{"compound": "Ni2RuSe6", "space_group": "Pca2_1", "system": "transition: Néel", "method": "r2SCAN linear response", "T_N^MFA (linear response) [K]": 202, "Weiss constant θ from linear-response J_ij [K]": -399, "spin-wave bandwidth (linear response) [meV]": 98, "spin-wave speed c from linear-response exchange parameters [km/s]": 43.0}
{"compound": "CsMnFeP2", "space_group": "Cmme", "system": "transition: Néel", "method": "r2SCAN linear response, mean field", "T_N^MFA (linear response) [K]": 2067}
{"compound": "RbCoF3", "space_group": "Pm-3m", "method": "r2SCAN linear response, mean field", "T_N^MFA (linear response) [K]": 259}
{"compound": "Ruddlesden-Popper K3Co2F7", "method": "r2SCAN linear response, mean field", "T_N^MFA (linear response) [K]": 235}